## Al_2 cluster on β-Si<sub>3</sub>N<sub>4</sub>(10-10) with 4.5 NH<sub>2</sub> and 4.5 NH groups per nm², lowest-energy structure found, unreacted with the surface
rev-vdW-DF2 results
remark: the same calculation in r2SCAN+rVV10 missed its lab check
per-atom energy with the bulk metal as zero: 1.72 eV
E<sub>bind</sub> per atom, free-atom reference (positive = stable): 1.63 eV

## a 6-atom Nb cluster on α-cristobalite SiO2(101) with 2.4 OSiMe3 and 2.4 OH per nm², lowest form found, unreacted with the surface
DFT-PBEsol results
remark: the same calculation in r2SCAN+rVV10 missed its lab check; may include a change of the surface itself; an atom lies within the surface; rests on an intact structure that is metastable against reacting with the surface; a cluster reacted with the surface in this method; the flat form isn't level
per-atom energy with the bulk metal as zero: 2.70 eV
energy required to break up into separate 3- and 3-atom clusters on the surface: 5.87 eV

## Nb2 cluster adsorbed on clean GaN(10-10), lowest-energy structure found, unreacted with the surface
rev-vdW-DF2 results
remark: the same calculation in r2SCAN+rVV10 missed its lab check; rests on an intact structure that is metastable against reacting with the surface
per-atom energy with the bulk metal as zero: 1.89 eV